## ZnHf4InC2 (P-6m2)
DFT-LDA results
remark: doubtful: it includes the strain energy of another functional's geometry
enthalpy of formation: -0.7 eV/atom

## NbAu3 (P4/mmm, #123)
r2SCAN+rVV10 results
enthalpy of formation: -0.1 eV/atom